Calculated properties

InGaZnO4 in the amorphous state, O atom (bonded to 2 In, 1 Ga and 1 Zn; 3.14 Å from the defect) at an O vacancy holding two H (charge +2; as one H on metal and a hydroxyl; the missing O was bonded to 2 In and 1 Zn; nearest metals In at 2.0 Å, In at 2.3 Å, Zn at 2.7 Å, Ga at 3.4 Å and Ga at 3.6 Å) | DFT (r2SCAN) (remark: not checked against measurements; a learned potential made the glass; the structure isn't a minimum in HSE06; without the cell's charged background, about 0.2 eV higher per unit of positive charge; with the core hole its sign may differ) | initial-state O 1s binding-energy shift (relative to its element's mean in the defect-free film) 0.07 eV | initial-state O 1s binding-energy shift (relative to the same atom without the defect) 0.13 eV